DFT results

Calculations on the reaction CH3* → CH3(g) (desorption of a radical) at a surface As adatom on otherwise clean InAs(111)B-2×2 (one As neighbor left uncapped, A_cell = 1.92 nm²) with HSE06-D3(BJ)//r²SCAN+rVV10 (remark: not checked against measurements) yield a desorption energy of 1.01 eV. With HSE06-D3(BJ)//r²SCAN+rVV10, we obtain for the reaction In(CH3)2* → InCH3* + CH3(g) (desorption of a radical) at a surface As atom on AlAs (110) surface, otherwise clean (1.36 nm² surface cell) (remark: not checked against measurements) a desorption energy of 2.39 eV. Calculations on the reaction SiH3* → SiH3(g) (desorption of a radical) at a surface C atom on (110) surface of diamond covered with hydrogen except at the reaction site (neighbouring C site occupied by H, cell area 1.07 nm²) with RPBE//r²SCAN+rVV10 (remark: not checked against measurements) yield a desorption energy of 1.96 eV. With r²SCAN+rVV10, we obtain for the reaction C2H5* → C2H5(g) (desorption of a radical) at a surface N atom on otherwise H-covered AlN(000-1) (H on three top atoms in four, a neighbouring N bears H, 1.00 nm² cell) (remark: not checked against measurements) a desorption energy of 3.49 eV.